Computed values

Formula  Symmetry  Case  Functional  Remark  Result
Sr4Pt2Cd6Al7Ga  I-42m  -  HSE06  -  energy relative to the composition-weighted average of Sr$_2$PtCd$_3$Ga$_4$ and Sr$_2$PtCd$_3$Al$_4$ in their P-4m2 forms -1.475 meV per atom
Mo2SSe2Te  Cm  sheet, 1 layer  LDA  doubtful  EA 4.02 eV
RhBi$_4$(110) surface  P4/nbm  19.9 Å thick  PBEsol  doubtful  near-Fermi-level density of states (DOS, window half-width ≈ 0.2 eV) 0.496 states/eV per atom
CdHg$_2$STe$_2$  Cmc2$_1$  -  PBEsol  -  modulus of rigidity (Hill average) 14.24 GPa; VRH-averaged elastic modulus E 38.78 GPa; VRH Poisson's ratio 0.361; longitudinal sound speed in the polycrystalline material 3.028 km/s; shear sound speed (polycrystalline) 1.410 km/s; elastic-constant Debye temperature T$_D$ 150.6 K
Ni$_3$Cu  P4/mmm  -  mBEEF  -  magnetic moment per atom 0.48 Bohr magnetons per atom
TaC  I4/mmm  neutral Ta vacancy, under -1.6% of biaxial strain in the (001) plane, 32-atom cell, C-rich  PET-MAD-S 1.6 (machine-learned potential)  -  formation enthalpy 2.28 eV
BaFe$_2$Si$_2$(101) surface  I4/mmm  15.2 Å thick  LDA  -  calculated bandgap energy 0.00 eV
LaIrIn$_4$(001) surface  Pmma  22.3 Å thick  HSE06  -  vacuum work function 3.39 eV